Simulation summary

Crystal; System; Theory; Remark; Mean length of the stretching bonds [Å]; Cartesian force constant between the bond's two atoms (along the bond) [eV/Å²]
amorphous SiO2 with 4.1 OH per nm²; "band of the Si-O stretch of OH bonded to Si (the lower in wavenumber of 2 such; 2 modes per cell) at the reacting site after the step O-H* + SiMe3(OEt) → O-SiMe2(OEt)* + CH4, 1.5 nm² cell"; r2SCAN+rVV10; "one small patch, and a learned potential made the glass; the product may have lower forms"; 1.621; 26.7